We ran ωB97M-V/SMD//B3LYP-D4 on the aqueous cleavage of the Si-O bond of Si(CH3)(OH)2-OSiH3 (a cluster model of a low-k organosilicate) by water (helped by F⁻) (3 additional explicit water molecules, 1 M etchant, associative mechanism) (remark: this method missed its lab check) and found that its Gibbs energy of the intermediate relative to the separated reactants (adduct, 25 °C) is 78.4 kJ/mol and its Gibbs energy of the second transition state relative to the separated reactants (Si-O breaks and H transfer, 25 °C) is 85.8 kJ/mol.